{"formula": "ZrMoSi4C6", "sg": "Pmm2, #25", "case": "substitutional Sc impurity at the Zr site (Sc_Zr), 1 in every 4 substituted", "xc": "DFT (PBEsol)", "substitution energy E_sub [eV]": -0.08}
{"formula": "ordered Hg0.25Zn0.75Se0.5Te0.5", "sg": "P3m1, #156", "case": "substitutional Mg impurity at the Zn site (Mg_Zn) (next to 4 Se), 1 in every 12 substituted", "xc": "DFT (r2SCAN)", "substitution energy E_sub [eV]": -1.37}
{"formula": "CaAlSi", "sg": "I41md", "case": "Ge substituting for Si, 1 in 10", "xc": "r2SCAN+SOC", "remark": "doubtful: it includes the strain energy of another functional's geometry", "substitution energy E_sub [eV]": -0.25}
{"formula": "PtAgF4", "sg": "Fmmm", "case": "Rh substituting for Pt, 1 in 4", "xc": "DFT (r2SCAN)", "remark": "doubtful: it includes the strain energy of another functional's geometry", "substitution energy E_sub [eV]": -1.25}